Relaxed structures from a DFT study of Si on Hf's site near the interface of HfO2/SiO2 on Si(001)

They can include metastable forms and reference structures, such as a clean host or a free molecule. Learned potentials proposed many of the starting structures, and made any amorphous part.

A periodic cell (H4Hf32O130Si123), relaxed in r2SCAN:
289
Lattice="10.8885 0 0 0 10.8885 0 1.0762 -0.3654 37.9438" pbc="T T T"
O 2.974 2.747 0.173
O 8.411 8.116 0.177
Si 9.552 9.275 0.242
Si 4.167 3.856 0.294
Si 1.708 1.757 0.447
Si 2.071 7.038 0.391
Si 4.173 9.374 0.41
Si 7.612 1.758 0.491
Si 7.277 6.99 0.477
Si 9.273 3.559 0.591
Si 0.317 8.149 1.542
Si 2.911 0.045 1.615
Si 5.787 2.744 1.625
Si 8.567 0.014 1.698
Si 3.122 5.458 1.717
Si 5.711 8.199 1.74
Si 8.381 5.376 1.761
Si 0.186 2.764 1.867
Si 4.36 1.371 2.967
Si 9.849 6.788 2.982
Si 1.601 9.532 2.998
Si 7.11 9.577 3.039
Si 7.012 4.089 3.135
Si 1.643 4.164 3.072
Si 4.418 6.807 3.126
Si 9.855 1.291 3.19
Si 5.702 0.022 4.384
Si 3.004 2.731 4.367
Si 8.421 2.702 4.436
Si 0.281 5.491 4.433
Si 2.98 8.186 4.385
Si 8.469 8.158 4.36
Si 5.717 5.45 4.515
Si 0.321 10.83 4.492
Si 1.671 1.369 5.782
Si 7.046 1.364 5.781
Si 4.316 4.077 5.795
Si 9.8 4.089 5.771
Si 1.628 6.846 5.781
Si 7.118 6.826 5.794
Si 4.349 9.54 5.762
Si 9.794 9.491 5.792
Si 8.418 -0.01 7.112
Si 0.273 2.721 7.129
Si 5.693 2.725 7.138
Si 2.966 5.465 7.13
Si 5.717 8.178 7.133
Si 3.007 0.012 7.158
Si 8.449 5.443 7.159
Si 0.26 8.154 7.164
Si 4.363 1.377 8.524
Si 9.769 1.356 8.476
Si 1.613 4.111 8.491
Si 7.049 4.08 8.499
Si 4.343 6.804 8.493
Si 9.793 6.803 8.537
Si 1.619 9.526 8.502
Si 7.076 9.541 8.501
Si 11.101 -0.027 9.836
Si 2.998 2.777 9.84
Si 5.735 0.015 9.868
Si 8.39 2.699 9.853
Si 5.691 5.438 9.866
Si 11.141 5.434 9.885
Si 2.992 8.172 9.861
Si 8.41 8.17 9.879
Si 1.601 1.377 11.083
Si 9.721 4.08 11.199
Si 1.62 6.811 11.223
Si 7.025 6.814 11.228
Si 4.388 9.533 11.203
Si 7.061 1.352 11.289
Si 4.353 4.099 11.28
Si 9.743 9.53 11.273
Si 3 0.08 12.416
Si 11.092 2.651 12.441
Si 2.993 5.504 12.616
Si 8.371 5.456 12.58
Si 5.705 8.174 12.638
Si 11.139 8.16 12.587
Si 8.356 -0.049 12.7
Si 5.706 2.717 12.666
Si 1.552 4.036 13.729
Si 1.692 9.598 13.754
Si 9.805 1.322 13.93
Si 9.753 6.809 13.948
Si 4.304 1.31 13.954
Si 7.034 4.121 14.031
Si 4.271 6.918 14.059
Si 7.017 9.477 14.162
Si 2.631 2.503 15.088
Si 10.955 5.175 15.093
Si 0.566 0.168 15.165
Si 8.742 2.966 15.19
Si 3.29 8.77 15.245
Si 5.857 5.755 15.322
Si 5.113 10.393 15.261
Si 8.242 7.839 15.465
O 1.583 1.364 15.621
O 9.862 4.072 15.696
O 7.067 6.752 15.785
H 0.85 5.801 16.182
O 3.026 3.31 16.443
O 8.163 2.187 16.507
O 11.187 10.228 16.561
H 5.398 -0.068 16.662
O 5.098 5.39 16.721
O 2.49 8.651 16.71
O 8.9 8.115 16.952
Si 1.267 9.351 17.546
O 6.423 3.513 17.894
Si 7.822 2.702 18.001
Si 2.538 3.38 17.984
O 9.983 5.918 17.995
O 1.019 3.989 18.096
Si 5.274 4.627 18.125
Si 9.759 7.511 18.198
O 11.208 8.232 18.234
O 9.17 3.476 18.509
O 2.589 1.908 18.624
O 3.784 4.208 18.65
Si 10.446 4.5 18.655
O 1.92 10.262 18.713
O 7.427 1.465 18.937
O 5.912 5.546 19.298
Si 1.988 0.752 19.563
O 8.962 7.761 19.621
O 11.366 1.232 19.951
O 6.593 10.065 19.974
O 10.655 4.75 20.23
Si 7.443 0.548 20.252
O 9.026 0.261 20.52
Si 6.32 5.172 20.822
O 2.848 0.575 20.912
Si 10.296 1.035 21.121
O 7.758 4.508 21.112
Si 9.126 8.002 21.22
Hf 5.917 8.783 21.289
O 5.202 4.147 21.443
O 6.312 6.656 21.505
O 6.927 1.25 21.605
O 10.297 8.954 21.605
O 3.166 5.742 21.653
Hf 9.652 4.477 21.841
O 9.974 2.437 21.941
O 4.059 8.216 21.889
O 7.777 8.58 22.045
O 9.227 6.589 22.068
O 2.745 3.147 22.176
Si 3.805 4.356 22.195
O 1.46 7.681 22.167
O 10.901 0.267 22.424
Si 2.923 7.163 22.367
O 5.319 10.257 22.54
Hf 3.023 1.046 22.825
O 11.214 4.881 23.16
Hf 11.493 9.209 23.162
Hf 7.51 6.67 23.34
O 2.483 9.945 23.276
Hf 6.465 0.852 23.493
O 4.799 1.966 23.563
O 1.459 1.839 23.754
O 6.367 5.048 23.785
O 3.751 4.591 23.854
Hf 10.322 1.496 24.046
O 8.306 1.958 23.976
O 8.774 4.886 23.965
O 3.267 7.174 24.04
O 5.801 7.638 24.023
Hf 1.744 3.853 24.149
Hf 4.331 9.169 24.073
O 11.396 7.794 24.683
Hf 10.35 6.029 24.793
O 8.668 7.448 24.82
O 10.612 10.566 24.841
Hf 7.361 3.622 24.914
O 6.025 10.18 24.867
O 3.522 0.416 25.029
Hf 4.946 5.947 24.994
O 10.881 3.127 25.241
O 6.465 1.701 25.5
O 1.304 5.458 25.499
Hf 4.437 2.22 25.706
O 2.599 3.041 25.92
O 5.484 4.039 25.901
O 3.618 8.784 25.974
Hf 2.091 7.295 26.051
O 6.594 6.339 26.317
O 8.414 9.884 26.389
O 3.68 6.003 26.54
Hf 6.621 -0.234 26.719
O 9.822 6.103 26.729
O 7.916 3.88 26.767
Hf 8.207 7.693 26.805
O 9.811 1.434 26.95
O 1.22 9.148 26.861
Hf 10.351 10.322 26.882
Hf 2.902 10.485 26.877
O 1.33 0.798 27.094
Hf 0.835 2.728 27.086
O 4.604 0.855 27.283
O 6.416 8.835 27.572
O 9.903 8.384 27.808
Hf 6.39 5.002 27.888
O 7.065 1.193 28.113
Hf 8.645 2.533 28.115
O 1.829 6.842 28.081
O 10.279 3.831 28.192
O 4.823 3.661 28.442
O 2.063 3.595 28.487
Hf 3.276 5.296 28.526
O 7.987 6.284 28.521
O 2.832 9.585 28.738
Hf 9.872 5.764 28.763
O 5.109 6.373 28.858
Hf 0.851 8.539 28.946
O 10.467 10.458 29.137
Hf 5.388 1.726 29.219
O 7.347 3.698 29.305
Hf 5.633 8.367 29.415
O 3.505 1.392 29.686
O 5.27 10.495 29.7
O 8.989 1.766 29.994
O 11.504 1.753 29.995
O 10.871 7.035 29.992
Si 10.271 0.75 30.276
Hf 2.233 2.782 30.429
O 2.82 5.078 30.411
O 7.275 8.251 30.37
Hf 3.312 10.246 30.571
O 9.663 4.553 30.783
O 1.391 9.168 30.823
O 4.333 8.449 30.939
O 5.858 2.505 31.17
Hf 7.904 3.367 31.244
O 2.361 0.892 31.749
O 9.941 0.212 31.808
O 1.151 3.703 31.934
Si 7.761 8.481 31.894
O 7.134 5.023 31.992
O 3.611 3.367 32.09
Si 10.647 4.515 32.075
Hf 11.267 7.923 32.112
O 9.251 7.975 32.096
O 7.568 10.05 32.252
O 2.469 7.217 32.394
O 7.963 1.836 32.488
Hf 2.621 5.196 32.503
Si 4.968 2.642 32.555
O 11.27 5.913 32.561
Si 8.55 0.365 32.726
O 6.605 7.657 32.798
O 3.453 9.863 32.879
O 4.838 5.961 32.967
Hf 4.156 7.966 33.034
Si 3.066 0.52 33.147
O 4.561 1.19 33.146
Si 6.483 5.99 33.09
O 9.835 3.703 33.218
O 5.602 3.434 33.843
O 11.225 8.812 33.881
O 8.578 0.237 34.364
O 2.132 0.821 34.4
O 2.485 5.204 34.458
O 7.354 5.825 34.457
Si 10.14 3.527 34.84
O 3.55 7.593 34.895
O 11.664 2.942 35.127
O 9.333 7.527 35.21
Si 10.826 8.21 35.324
O 6.401 1.613 35.435
O 3.656 2.617 35.377
O 8.947 2.598 35.372
Si 5.293 2.838 35.359
O 9.794 4.997 35.418
Si 8.013 1.282 35.488
Si 2.122 2.025 35.487
Si 8.595 6.109 35.482
Si 2.51 6.468 35.465
O 1.019 7.064 35.671
O 5.617 3.795 36.644
O 10.875 9.263 36.592
O 1.988 1.326 36.943
O 2.867 5.882 36.941
O 7.897 6.075 36.949
O 8.303 0.715 36.974
H 5.892 9.581 37.14
H 10.89 3.632 37.236
O 4.171 7.866 37.886

A periodic cell (H4Hf32O130Si123), relaxed in HSE06:
289
Lattice="10.8885 0 0 0 10.8885 0 1.0762 -0.3654 37.9438" pbc="T T T"
O 2.98 2.736 0.201
O 8.42 8.108 0.207
Si 4.17 3.844 0.306
Si 9.558 9.265 0.257
Si 2.077 7.039 0.397
Si 4.18 9.373 0.431
Si 1.718 1.743 0.462
Si 7.611 1.751 0.511
Si 7.281 6.988 0.495
Si 9.269 3.546 0.618
Si 2.918 0.04 1.635
Si 5.789 2.739 1.642
Si 0.324 8.144 1.554
Si 8.57 0.004 1.707
Si 3.125 5.451 1.719
Si 8.383 5.37 1.776
Si 5.715 8.193 1.756
Si 0.19 2.753 1.876
Si 4.365 1.367 2.98
Si 9.854 6.782 2.988
Si 1.605 9.525 3.008
Si 7.116 9.571 3.049
Si 7.014 4.084 3.146
Si 1.647 4.158 3.074
Si 4.421 6.797 3.132
Si 9.859 1.281 3.195
Si 5.708 0.017 4.388
Si 3.007 2.727 4.37
Si 8.426 2.695 4.436
Si 0.285 5.483 4.434
Si 2.985 8.179 4.387
Si 8.474 8.151 4.363
Si 5.719 5.444 4.522
Si 0.324 10.822 4.498
Si 1.675 1.363 5.78
Si 7.051 1.358 5.78
Si 4.318 4.071 5.797
Si 9.804 4.082 5.768
Si 1.632 6.84 5.779
Si 7.123 6.82 5.794
Si 4.353 9.533 5.761
Si 9.798 9.484 5.793
Si 8.422 -0.016 7.107
Si 0.277 2.715 7.123
Si 5.697 2.718 7.133
Si 2.969 5.46 7.125
Si 5.722 8.173 7.128
Si 3.011 0.006 7.152
Si 8.454 5.436 7.154
Si 0.264 8.147 7.16
Si 4.367 1.371 8.516
Si 9.772 1.351 8.467
Si 1.616 4.105 8.481
Si 7.053 4.074 8.489
Si 4.346 6.799 8.484
Si 9.797 6.796 8.529
Si 1.624 9.521 8.492
Si 7.08 9.536 8.492
Si 11.105 -0.033 9.821
Si 8.394 2.693 9.841
Si 3.001 2.773 9.827
Si 2.997 8.168 9.848
Si 5.739 0.009 9.856
Si 5.694 5.432 9.85
Si 11.146 5.428 9.872
Si 8.413 8.165 9.865
Si 1.605 1.371 11.064
Si 9.725 4.074 11.182
Si 1.625 6.807 11.206
Si 7.026 6.809 11.207
Si 4.393 9.528 11.188
Si 7.065 1.346 11.274
Si 4.356 4.095 11.262
Si 9.747 9.525 11.254
Si 3.005 0.076 12.394
Si 11.095 2.644 12.419
Si 5.708 2.713 12.643
Si 3 5.503 12.596
Si 8.373 5.452 12.554
Si 5.71 8.167 12.618
Si 11.142 8.155 12.564
Si 8.361 -0.056 12.679
Si 1.557 4.032 13.7
Si 1.697 9.593 13.727
Si 4.307 1.306 13.929
Si 9.807 1.315 13.906
Si 9.754 6.806 13.918
Si 7.037 4.119 14.001
Si 4.278 6.914 14.04
Si 7.024 9.468 14.135
Si 0.572 0.165 15.134
Si 2.634 2.501 15.06
Si 10.953 5.168 15.055
Si 8.741 2.961 15.159
Si 3.299 8.77 15.214
Si 5.121 10.387 15.224
Si 5.869 5.752 15.3
Si 8.25 7.835 15.442
O 1.585 1.363 15.577
O 9.859 4.068 15.649
O 7.075 6.751 15.753
H 0.839 5.787 16.152
O 3.017 3.302 16.419
O 8.164 2.192 16.48
O 11.204 10.232 16.532
H 5.407 -0.08 16.625
O 5.123 5.381 16.701
O 2.507 8.664 16.683
O 8.912 8.106 16.928
Si 1.283 9.36 17.517
O 6.431 3.503 17.885
Si 7.834 2.702 17.977
Si 2.54 3.382 17.96
O 10.006 5.927 17.988
O 1.029 4.001 18.083
Si 5.286 4.618 18.106
Si 9.777 7.519 18.176
O 11.223 8.241 18.199
O 9.178 3.487 18.471
O 2.582 1.915 18.608
O 3.793 4.202 18.615
Si 10.455 4.504 18.639
O 1.929 10.27 18.688
O 7.456 1.466 18.918
O 5.915 5.531 19.287
Si 1.988 0.756 19.544
O 8.991 7.777 19.602
O 11.365 1.221 19.933
O 6.599 10.069 19.948
Si 7.45 0.549 20.232
O 10.645 4.732 20.216
O 9.028 0.261 20.517
Si 6.315 5.168 20.814
O 2.844 0.588 20.894
Si 10.301 1.032 21.108
O 7.748 4.507 21.117
Si 9.128 7.997 21.204
Hf 5.918 8.779 21.255
O 5.191 4.156 21.437
O 6.303 6.653 21.489
O 6.925 1.246 21.582
O 10.284 8.945 21.631
O 3.16 5.75 21.652
Hf 9.647 4.479 21.832
O 9.978 2.432 21.93
O 4.068 8.217 21.882
O 9.215 6.581 22.041
O 7.771 8.565 22.013
O 2.739 3.162 22.175
Si 3.799 4.366 22.192
O 1.472 7.7 22.156
O 10.913 0.27 22.409
Si 2.928 7.173 22.361
O 5.354 10.234 22.527
Hf 3.002 1.056 22.809
O 11.195 4.887 23.162
Hf 11.501 9.215 23.16
Hf 7.506 6.672 23.325
O 2.497 9.954 23.262
Hf 6.463 0.855 23.47
O 4.785 1.948 23.539
O 1.448 1.86 23.736
O 3.749 4.596 23.847
O 6.367 5.055 23.784
Hf 10.32 1.508 24.023
O 8.298 1.969 23.963
O 8.768 4.896 23.959
O 3.271 7.181 24.031
O 5.803 7.635 24.021
Hf 1.737 3.867 24.146
Hf 4.341 9.168 24.057
O 11.395 7.796 24.675
Hf 10.34 6.036 24.801
O 8.664 7.439 24.814
O 10.609 10.586 24.828
Hf 7.355 3.63 24.912
O 6.009 10.199 24.862
O 3.499 0.437 25.027
Hf 4.949 5.947 24.994
O 10.878 3.128 25.234
O 6.454 1.713 25.473
O 1.296 5.467 25.494
Hf 4.427 2.22 25.678
O 2.591 3.049 25.906
O 5.479 4.042 25.893
Hf 2.094 7.303 26.046
O 3.609 8.799 25.955
O 6.588 6.346 26.316
O 8.406 9.904 26.367
O 3.675 6.008 26.534
Hf 6.62 -0.215 26.706
O 9.822 6.128 26.747
O 7.905 3.885 26.768
Hf 8.207 7.709 26.802
O 1.217 9.159 26.853
Hf 10.348 10.341 26.871
Hf 2.892 10.493 26.868
O 9.81 1.448 26.957
O 1.324 0.807 27.084
Hf 0.832 2.735 27.078
O 4.599 0.871 27.269
O 6.425 8.859 27.575
O 9.896 8.431 27.788
Hf 6.391 5.018 27.888
O 7.048 1.216 28.104
Hf 8.639 2.54 28.118
O 1.85 6.866 28.076
O 10.274 3.835 28.19
O 2.062 3.604 28.48
O 4.835 3.68 28.458
Hf 3.276 5.309 28.526
O 7.974 6.319 28.513
O 2.813 9.601 28.734
Hf 9.843 5.751 28.774
O 5.101 6.39 28.855
Hf 0.841 8.545 28.932
O 10.475 10.476 29.137
Hf 5.364 1.722 29.21
O 7.382 3.742 29.307
Hf 5.638 8.38 29.415
O 3.488 1.396 29.68
O 5.252 10.502 29.686
O 8.977 1.765 29.989
O 11.493 1.771 30.016
O 10.857 7.031 29.96
Si 10.266 0.76 30.275
Hf 2.229 2.794 30.428
O 2.812 5.066 30.409
O 7.272 8.278 30.382
Hf 3.298 10.245 30.568
O 9.669 4.537 30.816
O 1.388 9.154 30.816
O 4.339 8.465 30.94
O 5.862 2.505 31.169
Hf 7.899 3.373 31.247
O 2.37 0.895 31.75
O 9.94 0.222 31.805
O 1.165 3.706 31.948
Si 7.772 8.496 31.899
O 7.145 5.025 32.015
O 3.622 3.375 32.084
Si 10.661 4.509 32.1
Hf 11.272 7.924 32.116
O 9.262 7.99 32.082
O 7.581 10.059 32.271
O 2.483 7.219 32.394
O 7.982 1.847 32.491
Hf 2.631 5.201 32.503
O 11.285 5.916 32.549
Si 4.971 2.644 32.555
Si 8.561 0.377 32.733
O 6.629 7.664 32.805
O 3.455 9.871 32.878
O 4.86 5.98 32.977
Hf 4.164 7.974 33.035
Si 3.071 0.525 33.147
O 4.562 1.196 33.146
Si 6.502 6.003 33.104
O 9.875 3.711 33.262
O 5.598 3.429 33.849
O 11.223 8.8 33.889
O 8.591 0.249 34.369
O 2.138 0.829 34.4
O 2.504 5.22 34.457
O 7.366 5.836 34.472
Si 10.165 3.527 34.878
O 3.563 7.607 34.896
O 11.687 2.944 35.17
O 9.349 7.517 35.228
Si 10.837 8.204 35.336
O 6.421 1.618 35.434
O 3.671 2.6 35.394
O 8.977 2.588 35.397
Si 5.303 2.829 35.365
Si 8.03 1.284 35.501
Si 2.138 2.013 35.505
O 9.794 4.99 35.458
Si 8.603 6.107 35.504
Si 2.53 6.479 35.465
O 1.038 7.068 35.673
O 10.882 9.249 36.608
O 5.621 3.774 36.658
O 2.883 5.898 36.941
O 8.301 0.721 36.989
O 2.014 1.3 36.953
O 7.899 6.084 36.966
H 5.898 9.581 37.162
H 10.877 3.616 37.259
O 4.175 7.871 37.912

A periodic cell (H4Hf32O130Si123, charge -1, net moment 1 μB), relaxed in HSE06:
289
Lattice="10.8885 0 0 0 10.8885 0 1.0762 -0.3654 37.9438" pbc="T T T"
O 2.982 2.733 0.182
O 8.421 8.103 0.191
Si 4.169 3.842 0.322
Si 9.557 9.262 0.277
Si 2.079 7.042 0.418
Si 1.724 1.741 0.476
Si 7.608 1.748 0.536
Si 7.283 6.988 0.513
Si 4.18 9.369 0.453
Si 9.266 3.539 0.64
Si 0.322 8.142 1.573
Si 2.918 0.038 1.652
Si 8.569 -0.001 1.726
Si 5.785 2.738 1.659
Si 3.123 5.449 1.735
Si 8.381 5.37 1.792
Si 5.717 8.19 1.775
Si 0.194 2.748 1.889
Si 4.363 1.366 2.999
Si 9.853 6.78 3.007
Si 1.603 9.526 3.026
Si 1.646 4.155 3.093
Si 7.116 9.567 3.072
Si 9.861 1.278 3.212
Si 7.009 4.085 3.163
Si 4.421 6.794 3.151
Si 5.707 0.016 4.403
Si 3.006 2.726 4.386
Si 8.425 2.694 4.442
Si 0.285 5.482 4.449
Si 8.476 8.148 4.38
Si 2.983 8.179 4.396
Si 5.716 5.443 4.538
Si 0.325 10.82 4.513
Si 1.675 1.362 5.796
Si 7.053 1.359 5.791
Si 4.317 4.068 5.813
Si 9.8 4.08 5.778
Si 1.633 6.84 5.79
Si 7.123 6.819 5.809
Si 4.35 9.532 5.773
Si 9.8 9.48 5.809
Si 8.423 -0.016 7.107
Si 0.274 2.715 7.125
Si 5.698 2.715 7.136
Si 2.968 5.46 7.127
Si 5.72 8.173 7.13
Si 3.012 0.004 7.158
Si 8.454 5.433 7.157
Si 0.267 8.144 7.165
Si 4.368 1.369 8.52
Si 9.77 1.352 8.468
Si 1.614 4.105 8.481
Si 7.053 4.072 8.492
Si 4.344 6.8 8.485
Si 9.796 6.795 8.531
Si 1.626 9.518 8.497
Si 7.08 9.536 8.491
Si 5.74 0.006 9.848
Si 11.103 -0.033 9.809
Si 8.395 2.693 9.831
Si 3.001 2.773 9.813
Si 5.692 5.432 9.839
Si 3 8.167 9.841
Si 11.146 5.426 9.864
Si 8.413 8.166 9.852
Si 1.605 1.371 11.05
Si 4.355 4.094 11.25
Si 9.726 4.073 11.172
Si 1.627 6.807 11.197
Si 7.027 6.809 11.192
Si 4.397 9.523 11.182
Si 9.745 9.527 11.241
Si 7.067 1.346 11.262
Si 3.006 0.076 12.369
Si 11.096 2.641 12.396
Si 8.375 5.454 12.527
Si 11.141 8.158 12.544
Si 5.707 2.714 12.621
Si 3.001 5.501 12.578
Si 5.712 8.162 12.599
Si 8.363 -0.056 12.661
Si 1.555 4.03 13.681
Si 1.698 9.595 13.706
Si 4.304 1.308 13.904
Si 9.809 1.317 13.887
Si 9.752 6.806 13.897
Si 7.04 4.121 13.974
Si 4.279 6.913 14.024
Si 7.026 9.465 14.114
Si 2.633 2.498 15.035
Si 10.949 5.167 15.028
Si 0.575 0.169 15.11
Si 8.743 2.969 15.131
Si 3.301 8.773 15.187
Si 5.119 10.386 15.192
Si 5.876 5.75 15.274
Si 8.248 7.832 15.417
O 1.586 1.364 15.574
O 9.858 4.072 15.647
O 7.076 6.749 15.751
H 0.831 5.787 16.131
O 3.023 3.294 16.405
O 8.157 2.208 16.462
O 11.204 10.238 16.518
H 5.404 -0.083 16.596
O 5.145 5.359 16.688
O 2.512 8.668 16.669
O 8.909 8.103 16.917
Si 1.286 9.363 17.49
Si 2.545 3.381 17.939
O 6.431 3.483 17.926
Si 7.843 2.696 17.961
O 10.008 5.93 17.995
O 1.034 4.001 18.078
Si 5.29 4.611 18.094
Si 9.78 7.525 18.156
O 11.225 8.248 18.189
O 9.182 3.485 18.468
O 2.583 1.921 18.609
O 3.794 4.203 18.606
Si 10.46 4.501 18.623
O 1.925 10.268 18.678
O 7.498 1.445 18.903
O 5.91 5.531 19.283
Si 1.983 0.754 19.526
O 9.001 7.785 19.596
O 11.358 1.22 19.924
O 6.608 10.065 19.944
Si 7.456 0.547 20.224
O 10.648 4.72 20.209
O 9.026 0.252 20.552
Si 6.313 5.159 20.805
O 2.831 0.587 20.887
Si 10.31 1.029 21.108
O 7.746 4.502 21.122
Si 9.129 7.993 21.195
Hf 5.923 8.766 21.233
O 5.189 4.148 21.435
O 6.299 6.642 21.489
O 6.91 1.253 21.564
O 3.157 5.746 21.65
O 10.273 8.944 21.654
Hf 9.652 4.479 21.819
O 9.985 2.428 21.938
O 4.072 8.212 21.885
O 9.215 6.575 22.033
O 7.767 8.552 22.005
O 2.729 3.163 22.17
Si 3.796 4.36 22.186
O 1.474 7.701 22.153
O 10.942 0.273 22.405
Si 2.928 7.169 22.358
O 5.376 10.213 22.518
Hf 2.983 1.056 22.798
O 11.191 4.893 23.166
Hf 11.504 9.213 23.163
Hf 7.507 6.662 23.317
O 2.505 9.95 23.26
Hf 6.458 0.854 23.451
O 4.773 1.932 23.525
O 1.444 1.869 23.743
O 3.749 4.588 23.843
O 6.366 5.046 23.782
Hf 10.318 1.512 24.016
O 8.294 1.964 23.956
O 8.766 4.896 23.965
O 3.27 7.173 24.028
O 5.806 7.625 24.025
Hf 4.348 9.157 24.044
Hf 1.733 3.873 24.146
O 11.394 7.791 24.676
Hf 10.334 6.032 24.814
O 8.661 7.434 24.814
O 10.608 10.587 24.822
Hf 7.353 3.626 24.911
O 5.992 10.204 24.859
O 3.475 0.449 25.033
Hf 4.949 5.94 24.992
O 10.871 3.132 25.233
O 6.446 1.713 25.461
O 1.291 5.466 25.503
Hf 4.417 2.215 25.667
O 2.588 3.056 25.908
O 5.477 4.038 25.894
O 3.606 8.802 25.946
Hf 2.097 7.304 26.045
O 6.583 6.346 26.316
O 8.398 9.916 26.352
O 3.675 6.004 26.531
Hf 6.614 -0.208 26.698
O 7.902 3.885 26.768
O 9.817 6.133 26.765
Hf 8.203 7.715 26.802
O 1.213 9.16 26.848
Hf 10.344 10.348 26.865
Hf 2.885 10.493 26.863
O 9.802 1.452 26.951
O 1.316 0.809 27.085
Hf 0.831 2.739 27.077
O 4.593 0.875 27.265
O 6.422 8.869 27.575
O 9.886 8.458 27.775
Hf 6.388 5.021 27.888
O 7.037 1.225 28.102
Hf 8.634 2.538 28.118
O 1.869 6.881 28.077
O 10.273 3.826 28.19
O 2.061 3.607 28.48
O 4.843 3.683 28.47
Hf 3.273 5.315 28.531
O 7.955 6.343 28.512
O 2.803 9.607 28.733
Hf 9.809 5.729 28.794
O 5.097 6.395 28.855
Hf 0.83 8.542 28.927
O 10.473 10.482 29.14
Hf 5.35 1.716 29.211
O 7.414 3.778 29.308
Hf 5.637 8.383 29.416
O 3.476 1.396 29.678
O 5.244 10.504 29.687
O 10.843 7.017 29.932
O 8.968 1.763 29.989
O 11.484 1.781 30.022
Si 10.261 0.764 30.279
Hf 2.224 2.8 30.432
O 2.807 5.069 30.411
O 7.268 8.288 30.387
Hf 3.288 10.242 30.569
O 9.674 4.533 30.826
O 1.378 9.144 30.813
O 4.337 8.467 30.938
O 5.865 2.51 31.163
Hf 7.9 3.376 31.254
O 2.362 0.894 31.748
O 9.94 0.227 31.81
Si 7.773 8.499 31.904
O 1.171 3.708 31.959
O 7.147 5.028 32.019
O 3.627 3.377 32.078
Si 10.664 4.508 32.114
Hf 11.273 7.93 32.136
O 9.265 7.989 32.073
O 7.585 10.06 32.28
O 2.486 7.221 32.398
O 7.981 1.848 32.492
Hf 2.639 5.202 32.514
O 11.286 5.92 32.549
Si 4.974 2.644 32.556
Si 8.563 0.381 32.746
O 6.632 7.666 32.809
O 3.445 9.871 32.874
O 4.863 5.983 32.978
Hf 4.164 7.978 33.045
Si 3.066 0.527 33.147
O 4.561 1.19 33.127
Si 6.506 6.004 33.114
O 9.878 3.711 33.272
O 5.598 3.425 33.85
O 11.215 8.81 33.895
O 8.593 0.255 34.378
O 2.138 0.831 34.399
O 2.513 5.225 34.461
O 7.369 5.838 34.478
Si 10.168 3.528 34.895
O 3.564 7.609 34.896
O 11.691 2.942 35.173
O 9.347 7.518 35.224
Si 10.833 8.209 35.35
O 6.421 1.617 35.43
O 3.672 2.598 35.381
O 8.972 2.593 35.397
Si 5.304 2.83 35.377
Si 8.03 1.286 35.519
Si 2.141 2.008 35.517
O 9.797 4.995 35.459
Si 8.603 6.111 35.52
Si 2.532 6.482 35.479
O 1.036 7.067 35.654
O 10.887 9.246 36.618
O 5.622 3.776 36.662
O 8.302 0.724 37.001
O 2.022 1.292 36.956
O 2.878 5.907 36.95
O 7.898 6.084 36.974
H 5.897 9.576 37.18
H 10.855 3.599 37.268
O 4.177 7.869 37.914
